Calculated properties

ThNi3Pt2 (space group Amm2); r²SCAN; cell volume per atom: 15.7 A^3/atom
K2Ti3F11 (space group Pmm2); r2SCAN+U; cell volume per atom: 16.6 A^3/atom